Crystal, System, Functional, Remark, Result
oxygen vacancy (V_O) in the vicinity of the SiO₂/GaN(11̄00) interface, "2-coordinated site (all Si) in amorphous SiO₂, 1.5 Å away from interface 1", TASK, one site in one model; one charge is only metastable; the defect moves or rebonds away from this site; a nearby site is lower; a lower state of another sort isn't counted; the same calculation in HSE06 missed its lab check, defect transition level (+2/+1) above EV of GaN 3.90 eV
N dangling bond (two Si back-bonds) carrying added F in the interface region of Si₃N₄ on polar GaN, 1.8 Å from the N-face GaN (0001̄) interface (interface 2) into the amorphous Si₃N₄, r²SCAN, one site in one model; one charge is only metastable; the glass itself may hold the carrier; a lower structure may be missing; the passivant doesn't stay bonded at the defect; the defect moves or rebonds away from this site; a nearby site is lower; a lower state of another sort isn't counted; the same calculation in HSE06 missed its lab check, defect transition level (0/-1) above EV of GaN -0.29 eV
N vacancy plus H close to the interface between Al₂SiO₅ and the (0001) face of GaN, "interface 1 (Al₂SiO₅ on Ga-polar GaN(0001)), 1.5 Å into the GaN", HSE06, one site in one model; one charge is only metastable; includes a wider rearrangement of the stack; its depth differs with its charge; this method missed its lab check, defect transition level (-1/-2) above EV of GaN 3.85 eV
C_Ga near the Al₂O₃/GaN(0001) interface, "interface 1 (Al₂O₃ on Ga-polar GaN(0001)), 3.3 Å into the GaN", TASK, one site in one model; one charge is only metastable; includes a wider rearrangement of the stack; involves a charge at which the stack's own anions bond to each other; an unsure charge correction; the same calculation in HSE06 missed its lab check, defect transition level (+5/+4) above EV of GaN -0.70 eV